Simulation summary

Formula & Case & Functional & Remark & Change in the cell's dipole moment on adsorption (positive if its positive end points outward) [e Å] & Zero-point correction to the adsorption energy [eV] & Harmonic entropy of adsorption (250 °C, 1 bar) [J/(mol K)] \\
\hline
model SiOCH: methylated a-SiO$_2$, 2.8 Si-CH$_3$ nm⁻², 1.4 OH nm⁻² & C6H6 adsorbed, lateral cell area: 1.45 nm² & r²SCAN+rVV10 & one patch of a glass that a learned potential made; the slab may have a lower form & 0.08 & 0.02 & -131 \\